formula; space group; theory; result
orthorhombic Li3 N1 O4; Pmn21; r2SCAN; V/N 9 Å³ per atom
monoclinic P2 S8 Sr3; Cm; r2SCAN+rVV10; E_form -1.4 eV/atom
rhombohedral Ca3 N3 Si1; R-3; r2SCAN; E_form -1.3 eV/atom
monoclinic Fe1 Mn1 O3; Cc; r2SCAN+U; "largest atomic magnetic moment 3.87 μB; magnetization 0.00 T; energy of the lowest non-ferromagnetic order relative to the ferromagnetic state -136 meV per magnetic atom"